First-principles data

compound  space group  theory  calculated E_g [eV]  experiment
Ca2HfZrSb4  No. 10  vdW-DF2  0.00  -
FeB-type titanium monosilicide  No. 62  r²SCAN+D3(BJ)  0.00  band gap = 0 eV (metallic, no gap)